DFT results

HSE06 hybrid DFT run on PtAuNi2Si2 (P3m1, no. 156) (remark: doubtful: it includes the strain energy of another functional's geometry) finished: formation energy from the elements = -0.34 eV/atom
r2SCAN meta-GGA run on W5Mo4 (I4/mmm, no. 139), -3% biaxial strain in the (100) plane finished: unit-cell parameter c = 3.067 Å, crystallographic density D_x = 15.82 g/cm^3, mean nearest-neighbor separation = 2.701 Å, smallest first-neighbour distance of molybdenum = 2.700 Å, maximum distance from Mo to its first-shell neighbors = 2.708 Å, strain perpendicular to the (100) plane = 2.288 %